First-principles data

Sn2PtS3Se3 (#8) / optB88-vdW / hole mass (harmonic mean over directions) 0.378 m_e
rock-salt BaTe (Fm-3m), (110) surface, 4.9 Å film / PET-MAD-S 1.6 (machine-learned potential) / surface energy 0.49 J/m²